Computed values

Ta$_6$Al$_7$ (R$\bar{3}$m, No. 166), C at an interstitial site (C$_\text{i}$); r2SCAN; binding energy E$_b$ of one inserted C atom: -0.99 eV; change in cell volume induced by one extra carbon atom: 9.6 Å³; change in total magnetization of the cell upon insertion of one C atom: 0.00 μ_B
Ni$_2$Sn (P6$_3$/mmc, No. 194), C at an interstitial site (C$_\text{i}$); r2SCAN (remark: with the framework broken); binding energy E$_b$ of one inserted C atom: -1.81 eV
Ta$_5$Rh (C2/m, No. 12), C at an interstitial site (C$_\text{i}$); r2SCAN; binding energy E$_b$ of one inserted C atom: 0.55 eV; change in cell volume induced by one extra carbon atom: 8.5 Å³; change in total magnetization of the cell upon insertion of one C atom: 0.00 μ_B
Sc$_3$PS$_2$ (Immm, No. 71), C at an interstitial site (C$_\text{i}$); r2SCAN; binding energy E$_b$ of one inserted C atom: -2.94 eV; change in cell volume induced by one extra carbon atom: 12.9 Å³; change in total magnetization of the cell upon insertion of one C atom: 0.00 μ_B
WNi$_2$ (Immm, No. 71), C at an interstitial site (C$_\text{i}$); r2SCAN; binding energy E$_b$ of one inserted C atom: -1.09 eV; change in cell volume induced by one extra carbon atom: 6.8 Å³; change in total magnetization of the cell upon insertion of one C atom: 0.00 μ_B
Hg3ZnSe4 (I-42m), interstitial C; r2SCAN+rVV10; binding energy E$_b$ of one inserted C atom: -4.58 eV; change in cell volume induced by one extra carbon atom: 2.7 Å³; change in total magnetization of the cell upon insertion of one C atom: 0.00 μ_B
ordered Mg$_{0.25}$Cd$_{0.75}$Te (Amm2, No. 38), C at an interstitial site (C$_\text{i}$); r2SCAN+rVV10; binding energy E$_b$ of one inserted C atom: -5.07 eV; change in cell volume induced by one extra carbon atom: 13.8 Å³; change in total magnetization of the cell upon insertion of one C atom: 2 μ_B
Hf2ZrN2 (R-3m), interstitial C; r2SCAN (remark: with one N atom pushed out of its site, with the framework broken); binding energy E$_b$ of one inserted C atom: 1.51 eV
Fe$_5$GeB$_2$ (I4/mcm, No. 140), C at an interstitial site (C$_\text{i}$); r2SCAN; binding energy E$_b$ of one inserted C atom: -2.75 eV; change in cell volume induced by one extra carbon atom: 5.4 Å³; change in total magnetization of the cell upon insertion of one C atom: -2.27 μ_B
SrAg$_9$Ga$_2$ (I4$_1$/amd, No. 141), C at an interstitial site (C$_\text{i}$); r2SCAN; binding energy E$_b$ of one inserted C atom: -2.75 eV; change in cell volume induced by one extra carbon atom: 5.3 Å³; change in total magnetization of the cell upon insertion of one C atom: 0.00 μ_B
Zr6P2O (C2/m), interstitial C; r2SCAN; binding energy E$_b$ of one inserted C atom: 2.25 eV; change in cell volume induced by one extra carbon atom: 4.0 Å³; change in total magnetization of the cell upon insertion of one C atom: 0.00 μ_B
Sc4HfN4 (R-3m), interstitial C; r2SCAN; binding energy E$_b$ of one inserted C atom: 2.27 eV; change in cell volume induced by one extra carbon atom: 0.1 Å³; change in total magnetization of the cell upon insertion of one C atom: 0.00 μ_B